First-principles data

DFT-HSE06 predicts that ThSi2-type YSi₂ (+0.5% biaxial strain parallel to (110)) has a computed band gap of 0.00 eV. In experiments on unstrained YSi2 (phase not stated), the band gap is 0 eV (metallic, no gap).